DFT results

According to PET-OMAD-S (machine-learned potential), monoclinic Zn₂Pt₂Ru₅Cu in C2 (remark: doubtful: the cell and its end members may not have kept one structure) has an E_mix (ref. Cu₃PtZn and Ru₃PtZn, both C2/c) of 88.24 meV per atom.